| Formula | Space group | System | Method | Result |
|---|---|---|---|---|
| antiperovskite AlCLa3 | - | lattice fixed to that of La3AlO | HSE | density of states within about 0.2 eV of the Fermi energy 0.485 states/eV per atom |
| monoclinic Br5Ca2CdI | Cm, No. 8 | under uniaxial strain of -1.2% in the [010] direction | r2SCAN+D3(BJ) | unit-cell edge length a 14.71 Å; b lattice parameter 4.134 Å; unit cell dimension c 9.857 Å; D_calc 4.086 g/cm3; average distance from each atom to its closest neighbor 2.864 Å; minimum distance from Cd to its nearest neighbors 2.809 Å |
| trigonal BeMgTe4Zn2 | P3m1, No. 156 | - | GGA-PBEsol | lowest ω_opt(Γ) (< 0 if imaginary) 31.22 cm-1; mean electronic dielectric constant ε∞ 7.630; isotropically averaged refractive index n(λ → ∞) 2.762; extraordinary minus ordinary refractive index 0.011 |
| monoclinic Al2B2GaN5 | Cm, No. 8 | +3.6% [001]/[010] shear strain | B3LYP | computed energy gap 4.93 eV |
| orthorhombic CNRb | Pmmn, No. 59 | - | optB88-vdW | me* 1.06 m0 |
| Pb4CdSTe4 | R3m | +2.4% shear strain between [11-20] and [1-100] | rev-vdW-DF2 | strain energy 0.959 meV/atom; shear stress σs 0.391 GPa |
| tetragonal CdGaNaO4Zn | I-4, No. 82 | - | vdW-DF3-opt2 | harmonic average of the effective mass of holes over crystal directions 0.577 m0 |
| tetragonal HgW8 | I4/mmm, No. 139 | - | HSE | density of states within about 0.2 eV of the Fermi energy 0.546 states/eV per atom |